Simulation summary

Within r²SCAN+rVV10, the reaction La* + 3 Cl* + 3 HBr(g) → La vacancy + LaBr3(g) + 3 HCl(g) at a top La atom (originally bonded to 8 Cl) on LaCl3 surface with (10-10) orientation (1.96 nm² supercell) (remark: this method missed its lab check on which materials etch) is found to have an overall reaction energy per atom removed of 4.75 eV.
A free-standing 1.18 nm diameter [110] nanowire of Os2Al3 (I4/mmm) (35 atoms per repeat, as Al21Os14) was studied in r2SCAN meta-GGA (remark: this method missed its lab check on elements' work functions; partly reconstructed from the ideal cut; magnetic here, unlike the bulk, perhaps spuriously), where its work function equals 4.32 eV.
Within harmonic transition-state theory on r²SCAN+rVV10//rev-vdW-DF2, the dissociation of adsorbed N2H4 into adsorbed NH2NH and H on (CH3)3CN-precovered Mo(321) (3.0 (CH3)3CN per nm²) (supercell area of 1.67 nm²) (remark: the same calculation in rev-vdW-DF2 missed its lab check on clean surfaces' barriers; the layer has a lower arrangement that the search missed; the search may have missed a lower arrangement of the layer) is found to have a log10 of the forward rate constant in s⁻¹ (200 °C) of 9.0, a log10 of the forward rate constant in s⁻¹ (300 °C) of 9.8 and a log10 of the forward rate constant in s⁻¹ (400 °C) of 10.4.
Within r²SCAN-D4/SMD//B3LYP-D4, the aqueous reaction between the OH⁻ anion and Si(SiH3)3-H (a cluster analogue of silicon) that breaks the Si–H bond (with 6 extra explicit water molecules and 1 M etchant, via an associative route) (remark: this method missed its lab check) is found to have a Gibbs energy of the reactant complex relative to the separated reactants (25 °C) of 27.8 kJ/mol, a Gibbs energy of the first transition state relative to the separated reactants (Si-O forms, 25 °C) of 56.6 kJ/mol, a Gibbs energy of the intermediate relative to the separated reactants (adduct, 25 °C) of 44.0 kJ/mol, a Gibbs energy of the second transition state relative to the separated reactants (Si-H breaks and H transfer, 25 °C) of 72.9 kJ/mol and a Gibbs energy of the product complex relative to the separated reactants (25 °C) of -55.1 kJ/mol.
The S–Zn complex (S_N–Zn_Al) in wurtzite AlN (charge +1, spin 1/2, about Cs symmetry, nucleus: N with 3 Al at 1.91 Å and 1 Zn at 2.14 Å, with the most spin) was studied in PBEsol on HSE06 geometries, where its isotropic ¹⁴N hyperfine coupling a equals 9.25 MHz, its axial ¹⁴N hyperfine coupling b (A∥ = a + 2b) equals 17.1 MHz, its quadrupole coupling eQVzz/h of ¹⁴N equals 3.40 MHz and its net spin on the atom (in its Voronoi cell) equals 0.359 electrons.
the reaction Ir(cod)(Cp)* + O* → Ir(cyclo[CCH2CH2CHCHCH2CH2CH])(Cp)* + OH* on Ir(211) precovered with 7.7 O per nm² (1.82 nm² cell, cod: 1,5-cyclooctadiene) was studied in r²SCAN+rVV10//rev-vdW-DF2 (remark: the same calculation in rev-vdW-DF2 missed its lab check on clean surfaces' barriers; the clean surface was searched harder than the layer; it binds differently on the clean surface; the clean surface's cell may differ in width), where its energy of the transition state less that on the clean surface, both relative to the gas equals 1.94 eV.
Within r2SCAN meta-GGA, the Sb–C complex (Sb_Si–C_i) in diamond cubic Si (Fd-3m) (spin magnetic moments of 0 and 1 μB in charge states +1 and 0, respectively) (remark: such values missed their lab check) is found to have a relaxation energy (charge +1, from the geometry of charge 0) of 0.16 eV, a Huang Rhys factor (charge +1, from the geometry of charge 0) of 8.1, an effective phonon energy (charge +1, along the +1/0 configuration coordinate) of 19 meV, a relaxation energy (charge 0, from the geometry of charge +1) of 0.10 eV, a Huang Rhys factor (charge 0, from the geometry of charge +1) of 5.2 and an effective phonon energy (charge 0, along the +1/0 configuration coordinate) of 19 meV.
Within ωB97M-V/SMD//B3LYP-D4 with no outer waters, the aqueous conversion of [Bi(C4H3O6)(H2O)3] (roughly octahedral, singlet, ligand bound by 1 alcohol O and 2 carboxyl O, protonated at alcohol O) to [Bi(C4H3O6)(H2O)2] (square pyramidal, singlet, ligand bound by 1 alcohol O and 2 carboxyl O, protonated at alcohol O) (balanced by liquid water; ligand, in any protonation state: L-tartrate) (remark: not checked against measurements) is found to have a standard Gibbs energy change at 25 °C of -4.5 kJ/mol.
Within DFT (PBEsol), 5 Zn atoms clustered on an α-cristobalite SiO2(101) surface having 4.9 single surface hydroxyls (one OH per Si) per nm² (minimum-energy configuration found, non-reacted with the surface) (remark: the same calculation in r2SCAN+rVV10 missed its lab check; a larger cell may hold a lower, longer shape) is found to have a binding energy per atom against isolated adatoms (positive if bound) of 0.38 eV, an energy to detach one atom as an isolated adatom of 0.30 eV, an energy per atom relative to the bulk metal of 1.14 eV, a binding energy per atom against free atoms (positive if bound) of 0.44 eV and an energy to split into adsorbed clusters of 3 and 2 atoms of 1.17 eV.
substitutional Sc at a site 1.8 Å below the Rh(100) surface was studied in RPBE on rescaled rev-vdW-DF2 geometries (remark: the same calculation in rev-vdW-DF2 missed its lab check on pure metals), where its substitution energy (Sc taken from solid Sc, Rh returned to solid Rh) equals -2.16 eV and its segregation energy (from the like site 3.7 Å deep, negative if this site is favored) equals -0.33 eV.
gaseous WO2(NEt2)2 (name: bis(diethylamido)dioxotungsten) was studied in G0W0@ωB97X-D3(BJ)//ωB97X-D3(BJ) (remark: not checked against measurements), where its binding energy of occupied level 25 (counted from the highest, with levels of like energy grouped) equals 26.8 eV, its binding energy of occupied level 26 (counted from the highest, with levels of like energy grouped) equals 27.3 eV, its binding energy of occupied level 27 (counted from the highest, with levels of like energy grouped) equals 27.7 eV and its binding energy of occupied level 28 (counted from the highest, with levels of like energy grouped) equals 27.9 eV.
Within r²SCAN ΔSCF, an O atom (neighbours Ga at 1.87 Å (which has 4 O), Ga at 1.89 Å (4 O), Zn at 1.99 Å (4 O)) in amorphous oxide of Ga and Zn in the atomic ratio 2:1 (quenched, defect-free, sample ID 8) (remark: not checked against measurements; a learned potential made the glass) is found to have a core-level O 1s binding-energy shift (relative to its element's mean in the defect-free film) of 0.19 eV.